Computed values

Compound & Theory & Shortest adsorbate-surface W-W bond length [Å] & Nearest surface W distance from adsorbate C [Å] & Nearest surface W distance from adsorbate H [Å] & Nearest surface W distance from adsorbate N [Å] & Maximum C-C bond length within the adsorbate [Å] & max. W-N bond length (adsorbate) [Å] \\
\hline
W((CH3)3CN)2(N(CH3)2) adsorbed on W(110) & rev-vdW-DF2 & 2.54 & 2.66 & 2.16 & 2.21 & 1.54 & 2.12 \\